DFT results

At the RPBE on r2SCAN+rVV10 geometries level, the Rh(111)/Pca2_1-Hf0.5Zr0.5O2(111)/Rh(111) junction in short circuit (6 cation planes thick, ordered alloy, fcc Rh strained to fit the film, abrupt single-domain model, polarization counted from cubic fluorite, with 1/2 O removed and 1/2 N added for each outermost cation at its top interface) (remark: not checked against measurements) shows a Φ_Bn(P↑) − Φ_Bn(P↓), averaged over both interfaces of -0.14 eV and an energy asymmetry between the polar states, E(P_up) − E(P_down) of -0.04 J m-2.

According to PBEsol on r2SCAN+rVV10 geometries, a shorted capacitor of polar (Pca21) HfO2 (001) between Mo(110) electrodes (8 cation planes thick, bcc Mo strained to fit the film, abrupt single-domain model, polarization counted from cubic fluorite, with 1/2 H added for each outermost cation at its top interface) (remark: not checked against measurements) has a Φ_Bn(P↑) − Φ_Bn(P↓), averaged over both interfaces of 0.00 eV and an energy asymmetry between the polar states, E(P_up) − E(P_down) of -0.15 J m-2.

According to LDA on r2SCAN+rVV10 geometries, the Au(111)/Al0.67Sc0.33N(0001)/Pt(111) capacitor, listed top to bottom, with wurtzite Al0.67Sc0.33N, short-circuited (8 cation planes thick, ordered alloy with zigzag chains of the rarer cation, fcc Pt and fcc Au strained to fit the film, abrupt single-domain model) (remark: not checked against measurements) has a Φ_Bn(P↑) − Φ_Bn(P↓), averaged over both interfaces of -0.54 eV and an energy asymmetry between the polar states, E(P_up) − E(P_down) of -0.21 J m-2.

According to RPBE on r2SCAN+rVV10 geometries, the Pt(111)/Pca2_1-Hf0.5Zr0.5O2(111)/Pt(111) junction in short circuit (6 cation planes thick, ordered alloy, fcc Pt strained to fit the film, abrupt single-domain model, polarization counted from cubic fluorite, with Nb in place of all the outermost cations and 1/2 O added for each outermost cation at its top interface) (remark: not checked against measurements; an electrode reconstructed; rough, as the potential in the film isn't linear) has a Φ_Bn(P↑) − Φ_Bn(P↓), averaged over both interfaces of 0.02 eV.

At the LDA on r2SCAN+rVV10 geometries level, the Mo/o-Hf0.5Zr0.5O2/Mo stack in short circuit ((001)-oriented Pca2_1 film, (110)-oriented metal) (8-cation-plane ordered-alloy film, bcc Mo electrodes strained to the film's in-plane lattice, abrupt monodomain model, P referenced to cubic fluorite, top electrode's interfacial plane replaced by Ru) (remark: not checked against measurements; an electrode reconstructed) shows a Φ_Bn(P↑) − Φ_Bn(P↓), averaged over both interfaces of 0.43 eV and an energy asymmetry between the polar states, E(P_up) − E(P_down) of -0.79 J m-2.

According to PBEsol on r2SCAN+rVV10 geometries, a shorted capacitor of polar (Pca21) Hf0.5Zr0.5O2 (111) between Ru(0001) electrodes (6 cation planes thick, ordered alloy, hcp Ru strained to fit the film, abrupt single-domain model, polarization counted from cubic fluorite, with Zn in place of all the outermost cations and 1 O removed for each outermost cation at its top interface) (remark: not checked against measurements) has a Φ_Bn(P↑) − Φ_Bn(P↓), averaged over both interfaces of -0.20 eV and an energy asymmetry between the polar states, E(P_up) − E(P_down) of -0.38 J m-2.